[DFT (PBE)] GaIn3N4 [Pm, monoclinic] (remark: doubtful: the gap is so narrow that the bands may be crossed or inverted): calculated minimum vertical band gap = 0.100 eV